First-principles data

| Formula | Case | Functional | Remark | Transition level below conduction band (0/-2) [eV] | Transition level above valence band (0/-2) [eV] |
|---|---|---|---|---|---|
| O interstitial in amorphous InGaZnO4 (cooling rate 270 K/ps) | at a site where it rests at charge 0 as a peroxide ion, with O bonded to Ga at 1.98 Å, Ga at 2.12 Å, and O bonded to In at 2.09 Å, In at 2.22 Å | HISS | a learned potential made the glass; not checked against measurements, and a related check on crystals missed; one site in one model | 1.66 | 1.53 |